First-principles data

* PdPtTe₄ (space group P2₁/c), neutral Pd on the Pt site (Pd_{Pt}), 24-atom cell, chemical potentials of the pure elements: PET-MAD-S 1.6 (machine-learned potential) E_form -0.2 eV
* 4H-SiC (space group P63mc), N substituting for C (site 2 of 2), 1 in 16: DFT-LDA (remark: doubtful: it includes the strain energy of another functional's geometry) substitution energy -0.7 eV